Computed values

According to PBEsol on HSE06 geometries, Sr on Hf's site next to a vacancy of O in monoclinic HfO2 (P21/c) (charge +1, spin 1/2, on the O site with 3 Hf at a mean 2.08 Å, about C1 symmetry, nucleus: O with 2 Hf at 2.06 to 2.21 Å and 1 Sr at 2.34 Å, with the most spin) (remark: this charge is never the stable one) has a Fermi contact hyperfine coupling a_iso of ¹⁷O of -30.6 MHz, an anisotropic part b of the ¹⁷O hyperfine interaction (A∥ = a_iso + 2b) of -73.2 MHz, a ¹⁷O quadrupole coupling constant of -8.20 MHz and a site spin magnetisation (Voronoi-cell integration) of 0.495 electrons.

At the PBEsol on HSE06 geometries level, the C_O-Hf_Zr complex in monoclinic ZrO2 (charge +1, spin 1/2, on the O site with 3 Zr at a mean 2.09 Å, about C1 symmetry, nucleus: O with 1 C at 1.44 Å and 3 Zr at 2.23 to 2.24 Å, 1.44 Å from the atom with the most spin) shows a Fermi contact hyperfine coupling a_iso of ¹⁷O of -4.65 MHz, an anisotropic part b of the ¹⁷O hyperfine interaction (A∥ = a_iso + 2b) of -12.5 MHz, a ¹⁷O quadrupole coupling constant of -6.63 MHz and a site spin magnetisation (Voronoi-cell integration) of 0.080 electrons.